formula  symmetry  system  method  remark  result
α-quartz O2Si  -  Ir substitutional on Si, charge 0, spin 3/2, about C1 symmetry, nucleus: O with 1 Si at 1.61 Å and 1 Ir at 1.84 Å, 1.84 Å from the atom with the most spin  HSE06  -  isotropic part of the ¹⁷O hyperfine tensor -8.84 MHz; electron–nuclear dipolar coupling constant T for ¹⁷O (A∥ = A_iso + 2T) 7.27 MHz; oxygen-17 quadrupole coupling constant (QCC) -5.11 MHz; η_EFG 0.38; ∫(ρ↑ − ρ↓) dV over the atom's Voronoi cell 0.266 electrons; PAW-sphere s spin population of the atom 0.005 electrons
individual Mo adatom on W(110) at +1.5% (tensile) in-plane biaxial strain  -  -  RPBE  not checked against measurements  lowest hopping diffusion barrier 0.794 eV
bare Ru(0001)  -  ordered monolayer of the thiol C4H10S (R-SH → RS* + ½ H2, R = butyl), 5.29 molecules per nm², 1 per cell  rev-vdW-DF2  this kind of calculation missed its lab check; such tilts were far too large  tilt angle of the tails relative to the surface normal 12 °
AlCo  Pm-3m  freestanding 1.2 nm (110) film, 6 atomic planes, ordered array of 8.9 H adatoms per nm² on the upper surface, at 300 K, current flow in the [001] direction  RPBE on rescaled PBEsol geometries  not checked against measurements  Sharvin conductance per unit width with EF shifted by -0.2 eV 10.7 G₀/nm; Sharvin conductance per unit width with EF shifted by -0.1 eV 10.6 G₀/nm; Sharvin conductance per unit width with EF shifted by +0.1 eV 8.06 G₀/nm; Sharvin conductance per unit width with EF shifted by +0.2 eV 8.32 G₀/nm
the gas-phase dissociative electron attachment e⁻ + AsH2(OSiMe3) → AsH2 + OSiMe3⁻  -  -  r2SCAN-D4//ωB97X-D3(BJ)  not checked against measurements  thermochemical onset at 0 K 0.43 eV
a shorted capacitor of tetragonal (P4mm) PbTiO3 (001) between SrO-ended SrRuO3(001) electrodes  -  25 cation planes thick, ending in TiO2, cubic perovskite SrRuO3 strained to fit the film, abrupt single-domain model, planes counted from the interface that the polarization points away from  r2SCAN+rVV10  not checked against measurements  mean Bader charge per cation in cation plane 25 2.28 e
surface reaction SiH3OC(CH3)(CHC(CH3)(O))_ads → acac_ads + SiH3_ads on Ir(211)  -  acac: acetylacetonate  optB88-vdW//rev-vdW-DF2  the same calculation in rev-vdW-DF2 missed its lab check; the path may rise further; the barrier may be far too high, as the path may not begin at the reactant's lowest pose; it probably has a faster way to split; only an estimate, as no saddle converged; a reactant or product has no intact minimum; further bonds break past the saddle  apparent activation energy relative to the gas-phase reactant -2.49 eV
monoclinic Ga2O3  -  Mn interstitial migration, path: the lowest for long-range travel along one line, charge +3  PBEsol  a rival form or path lies close; the supercell may bias an open shell's anisotropy; not checked against measurements  ∂Em/∂ε_biax in the (001) plane, tensile strain positive -11 meV/%; strain derivative of the migration barrier for uniaxial stress along [100] (tensile strain positive) 11 meV/%
aqueous reaction between Si(CH3)3(NHSi(OH)3) and H2O yielding Si(CH3)3(NH2) plus Si(OH)4  -  1 M undissociated species in pure water, implicit solvent only  ωB97M-V/SMD//B3LYP-D4  checked against only a few measurements  change in Gibbs energy on reaction at 25 °C -35.2 kJ/mol; change in electronic energy on reaction -17.3 kJ/mol
4H-SiC  P63mc  Cu on Si's site, 4H polytype, charge -1, spin 1, on the hexagonal site of Si, about C3v symmetry  PBEsol on HSE06 geometries  not fully relaxed  total spin population on the C atoms 1.30 electrons; total spin population on the Cu atoms 0.52 electrons; total spin population on the Si atoms 0.18 electrons
interstitially incorporated Sc in amorphous SiO2  -  average of the lowest-energy sites of the cells  HSE06 on r2SCAN geometries  not checked against measurements; a learned potential made the glass  ε(3+/2+) − Ev 2.49 eV; ε(2+/+) − Ev 3.04 eV; ε(+/0) − Ev 5.44 eV
cyclo[CCHCHCHCH] adsorbed on Si-terminated IrSi(011) (axes b < a < c)  -  -  rev-vdW-DF2  -  net charge of the adsorbed species by Bader analysis -1.05 e; adsorption-induced work function shift Δφ for a surface area of 1.57 nm² per adsorbate -0.37 eV; ω_max of the adsorbate (harmonic) 3127 cm-1
gaseous TaF5(PH3)  -  name: pentafluoro(phosphine)tantalum  ωB97M-V without VV10//ωB97X-D3(BJ)  not checked against measurements  mean electronic polarisability at zero frequency 10.2 Å3
gaseous NbCl5(OH2)  -  name: aquapentachloroniobium  ωB97M-V//ωB97X-D3(BJ)  -  proportion of Nb 4d character in the extra electron's orbital in the optimised anion structure 67 %; proportion of Cl 3p character in the extra electron's orbital in the optimised anion structure 26 %; fraction of the relaxed anion's excess-electron orbital outside the occupied free-atom shells 7 %; excess-electron orbital RMS radius (optimised anion) 1.6 Å
Si  -  Cl in an interstitial position, most stable geometry for each charge state  HSE06  -  V_rel (q = 0) 18.2 Å3; biaxial strain coefficient of the defect formation energy ((001) plane, tensile positive), lowest value over all orientations, charge state 0 -143 meV/%; upper bound over defect orientations of the formation energy change per unit tensile biaxial strain in the (001) plane, defect charge 0 -136 meV/%; rate of change of the formation energy with uniaxial-stress tensile strain along [110], q = 0, lowest value over orientations -127 meV/%; dE_f/dε for uniaxial stress ∥ [110] (ε > 0 in tension, q = 0, max. over orientations) -5 meV/%
ordered Hf0.5Zr0.5O2  Pc  complex formed by H in an interstitial position and a F substitutional on O, polar orthorhombic phase, Hf and Zr in alternate (001) planes, charge -1, spin 1/2, on the O site with 1 Hf and 2 Zr at a mean 2.11 Å, about C1 symmetry, nucleus: Hf with 7 O at 2.04 to 2.25 Å, 3.45 Å from the atom with the most spin  HSE06  hardly checked against measurements for such a metal; this charge is never the stable one; the isotropic part lacks core polarization  ¹⁷⁷Hf isotropic hyperfine parameter a_iso 17.2 MHz; b(¹⁷⁷Hf) in A∥ = a + 2b -0.29 MHz